Calculated properties

compound; space group; method; result
NiMnV2O7; #5; r2SCAN+U; "shear modulus 33.1 GPa; Young's modulus 90.7 GPa; Poisson ratio 0.37; density 4.05 g/cm³; hydrostatic bulk modulus 113 GPa; universal anisotropy index 0.91"
Li4AuTl3; #123; r2SCAN meta-GGA; "colour CIELAB (L*) 92; colour CIELAB (a*) 0.00; colour CIELAB (b*) -3; colour CIELAB (C*) 3"